Simulation summary

hybrid DFT (HSE06) gives AlIrTeO6 (P-42_1m) a calculated least direct gap of 1.42 eV and a density of 7.93 g/cm³.
hybrid DFT (HSE06) gives Cs2SnP2 (Ibam) a calculated least direct gap of 2.42 eV and a calculated band gap with spin-orbit coupling of 2.09 eV.